First-principles data

harmonic transition-state theory on rev-vdW-DF2 run on elementary step MoO₂Cl₂* → MoO₂Cl* + Cl* on Si-covered Mo(110) with 10.7 preadsorbed Si atoms per nm², 1.12 nm² cell (remark: this method missed its lab check on clean surfaces' barriers; may be too fast, as any rise to the separated fragments isn't counted) finished: log10 of the reactive uptake coefficient per gas-surface collision at T = 300 °C = 0.0
B2GP-PLYP-D3(BJ)//ωB97X-D3(BJ) run on formation of the CO⁺/MnI(CO)₂⁻ ion pair in electron collisions with free MnI(CO)₃ molecules (remark: not checked against measurements; the double hybrid and the other functionals disagree; a ground state's spin is unsure) finished: 0 K thermochemical limit for the reaction = 14.11 eV
r2SCAN+rVV10 on rev-vdW-DF2 geometries run on silanol-terminated alpha-quartz SiO₂(0001) (9.7 OH nm⁻², all geminal), ordered monolayer of the aminosilane C10H17NSi (O-H* + R-SiMe2(NMe2) → O-SiMe2R* + HNMe2, R = phenyl), 3.25 molecules per nm², 2 per cell (remark: not checked against measurements; includes a rearrangement of the surface) finished: energy of reaction per attached molecule starting from the unfunctionalised substrate and the gas (negative if downhill) = -0.32 eV
binary-encounter-Bethe (BEB) theory on Hartree-Fock orbitals with an ωB97M-V threshold run on gaseous Me2S, name: dimethyl sulfide (remark: not checked against measurements) finished: kiz (Maxwellian, Te = 2 eV) = 4.2e-16 m³/s, kiz (Maxwellian, Te = 3 eV) = 2.7e-15 m³/s, kiz (Maxwellian, Te = 5 eV) = 1.5e-14 m³/s, kiz (Maxwellian, Te = 10 eV) = 7.2e-14 m³/s
ωB97M-V/SMD//B3LYP-D4 with no outer waters run on the aqueous conversion of [Zr(C3H4O3)(OH)2(H2O)3] (distorted pentagonal bipyramidal, singlet, ligand bound by 1 alcohol O and 1 carboxyl O) to [Zr(C3H5O3)(OH)3(H2O)] (octahedral, singlet, ligand bound by 1 alcohol OH and 1 carboxyl O, protonated at coordinated alcohol O), balanced by liquid water; ligand, in any protonation state: L-lactate (remark: not checked against measurements) finished: standard ΔG at 25 °C = -12.9 kJ mol⁻¹
PBEsol ΔSCF on r2SCAN+rVV10 geometries run on hydroxylated monoclinic HfO₂ (1̄11) facet with 2.3 terminal OH and 2.3 μ-OH groups per nm², surface O atom (bonded to 2 H and Hf; donating an H bond to O; 0.1 Å above the adsorbate-free surface's top heavy atom) beside reacted ZrCl4 (split into Cl3Zr (on Hf and O) and Cl (on Hf)), coverage 0.76 per nm² (remark: its lab check passed, but had no case like this; other products may be lower) finished: O 1s binding energy (referenced to the vacuum level of the adsorbate-free surface, calibrated to one measured line) = 538.65 eV, O 1s CLS relative to the substrate component = 3.30 eV
PBEsol ΔSCF on r2SCAN+rVV10 geometries run on clean Si₀.₅Ge₀.₅(100)-p(2×2) with buckled dimers, C atom (in C4H10Al; bonded to 2 H, C and Al; one of 2 alike) of reacted AlEt3 (split into C4H10Al (on Ge) and C2H5 (on Si)), coverage 0.82 per nm² (remark: its lab check passed, but had no case like this; one random arrangement of the alloy; other products may be lower) finished: C 1s binding energy (referenced to the vacuum level of the adsorbate-free surface, calibrated to one measured line) = 288.56 eV
rev-vdW-DF2 run on reaction Ni(cyclo[CCHCHCHCH])(Cp)* → Ni(Cp)* + cyclo[CCHCHCHCH]* on Ni-terminated δ-Ni2Si(100) (axes b < a < c) (remark: this method missed its lab check) finished: Ea from the adsorbed reactant = 0.58 eV
detailed balance with unit sticking on optB88-vdW//rev-vdW-DF2 run on SiCl₂F₂ on the Si-terminated (111) surface of CoSi₂ (remark: the same calculation in rev-vdW-DF2 missed its lab check on binding energies) finished: base-10 logarithm of the desorption rate constant in s⁻¹ at 200 °C = 12.2, base-10 logarithm of the desorption rate constant in s⁻¹ at 300 °C = 12.8, base-10 logarithm of the desorption rate constant in s⁻¹ at 400 °C = 13.2
r2SCAN ΔSCF on r2SCAN+rVV10 geometries run on dimerized Si(100) (2×1) fully covered by NH₂/H pairs, one per dimer, with the NH₂ groups in line along one side of the row, Cl atom (no bond to the surface; accepting 2 H bonds from N) of reacted HCl (split into Cl (with no bond to the surface) and H (on N)), coverage 0.85 per nm² (remark: not checked against measurements; other products may be lower) finished: EB(Cl 2p3/2) − EB(Cl 2p3/2, Cl bonded to H in HCl gas) = -6.20 eV, Cl 2p3/2 BE shift, initial-state part (reference: Cl bonded to H in gas-phase HCl) = -2.95 eV, final-state contribution to the Cl 2p3/2 core-level shift relative to Cl bonded to H in gas-phase HCl = -3.25 eV
rev-vdW-DF2 run on NiCp adsorbed on Ni/Si-terminated NiSi(111) (remark: this method missed its lab check) finished: formation energy E_f with respect to solid nickel and gaseous CH₄ and H₂ = 4.07 eV
HSE06 run on Gd+Ta co-substituted Hf₀.₅Zr₀.₅O₂ with the tetragonal P42/nmc structure (cation-site fractions: 6.25% Gd, 6.25% Ta), stress-free, one quasi-random Hf14Zr14Gd2Ta2O64 cell (remark: not checked against measurements; the tetragonal cell is distorted, and is tetragonal only on average; 4f levels left out) finished: calculated bandgap energy (counting any defect levels) = 5.70 eV
r2SCAN run on low-density amorphous InGaZnO₄ (5.24 g/cm³), Ga atom (bonded to 4 O; 2.79 Å from the defect) at an O vacancy (charge +2; the missing O was bonded to 1 In, 1 Ga and 1 Zn; nearest metals In at 2.2 Å, Zn at 2.7 Å, Ga at 2.8 Å, Zn at 3.0 Å and Zn at 3.2 Å) (remark: not checked against measurements; a learned potential made the glass; without the cell's charged background, about 0.2 eV higher per unit of positive charge; with the core hole its sign may differ) finished: ΔEB(Ga 1s, initial state) with respect to the pristine-film Ga average = 0.78 eV, initial-state chemical shift of the Ga 1s XPS binding energy from the same atom's defect-free value = 0.69 eV
HSE06 run on near-interface H_i at the GaN(0001)/pseudomorphic Al₀.₂₅Ga₀.₇₅N interface, 2.5 Å into the GaN from interface 2, the N face, (000-1), of GaN against Al0.25Ga0.75N, bonded to 1 N at charge +1, bonded to 3 Ga at charge -1 (remark: one site in one model; this method missed its lab check) finished: effective U for charge state 0 = -1.72 eV
PBEsol run on single Mo atom adsorbed on Ru(0001) with 1/4 of the top-layer Ru atoms replaced by Mo (remark: the same calculation in r2SCAN+rVV10 missed its lab check on metal adatoms; the added element's arrangement is assumed) finished: adatom adsorption energy E_ads (gas-phase atom as zero, negative if bound) = -6.262 eV
HSE06 + Boltzmann transport with a constant relaxation time run on In3Te4 in R-3m, r2SCAN structure (remark: the same calculation in r2SCAN missed its lab check on Hall coefficients for a constant mean free path; without dispersion, so weakly bound layers or chains may lie too far apart; so anisotropic that a polycrystal's value can lie far from the mean) finished: ordinary Hall coefficient R0 at 295 K in a weak field parallel to a (negative for electron-like carriers) = -22.1 ×10⁻¹⁰ m³/C, low-field ordinary Hall coeff. (295 K, B ∥ c, n-type negative) = -13.6 ×10⁻¹⁰ m³/C, direction-averaged ordinary low-field Hall coefficient RH at 295 K (negative for electrons) = -19.3 ×10⁻¹⁰ m³/C